With PET-MAD-S 1.6 (machine-learned potential), we obtain for a (11-20)-oriented surface of trigonal TaMo5 (P-3m1, trigonal) (6.7 Å film) a surface energy of 2.98 J m-2.
With r²SCAN, we obtain for a (010)-oriented surface of monoclinic TiWNi2Si2 (P2_1/m, monoclinic) (9.0 Å film) a surface energy of 2.73 J m-2.
With GGA-PBEsol, we obtain for a (10-10)-oriented surface of hexagonal Hf3Pt2NiAl3 (P-62m, hexagonal) (18.3 Å film) a surface energy of 2.27 J m-2.
Calculations on a (10-10)-oriented surface of hexagonal Nb2CuAl3 (P6_3/mmc, hexagonal) (4.4 Å film) with r²SCAN+rVV10 yield a surface energy of 2.41 J m-2.